[vdW-DF] VPt2, (001) film, about 13 Å thick, with Ni for the outermost Pt: magnetization M = 0.2 μB/atom
[LDA] Rb2PbCl6 [Fm-3m], neutral H interstitial, 36-atom cell (remark: doubtful: the moment doesn't fit the electron count, so bands are partly filled on this k-mesh): cell spin magnetic moment = 0.750 μB, maximum site-projected spin moment = 0.142 μB
[PET-OMat-S (machine-learned potential)] trigonal Al2InCaAs [P3m1, no. 156], (11-20) facet, t_film = 6.6 Å: γ_surf = 0.4 J/m2
[PBEsol] Sc2CuGeN4 [P-6m2], (11-20) surface, 5.1 Å film: work function = 4.1 eV